At the PBEsol ΔSCF on r2SCAN geometries level, a Pt atom (bonded to 1 C at 1.98 Å, 6 Pt at 2.70 to 3.08 Å and 1 Hf at 3.06 Å; bonded to the added C; 0.3 Å outside the electrode's outer plane) at C on O's site (1.3 Å outside the electrode's outer plane) in a stack of monoclinic HfO<sub>2</sub>(010) sandwiched between Pt(111) electrodes (remark: atoms' shifts narrowly missed their lab check; one small model of the interface; atoms move off their sites) shows a change in the same atom's Pt 4f binding energy on introducing the defect of 0.30 eV, a contribution of initial-state effects to the platinum 4f XPS shift compared with the same atom without the defect of 0.01 eV and a core-hole screening contribution to the Pt 4f shift with respect to the same atom in the absence of the defect of 0.29 eV.